DFT results

[PBEsol] Ag5FCl4 (I4/mmm), +2.4% equibiaxial strain in (001): E_strain = 3.285 meV/atom, average in-plane normal stress (+ tensile, − compressive) = 1.107 GPa
[PET-OMAD-S (machine-learned potential)] WIn6O12 (R-3), strained +1.8% in shear between [1-100] and [0001]: E_strain = 0.952 meV/atom, shear stress σs = 1.365 GPa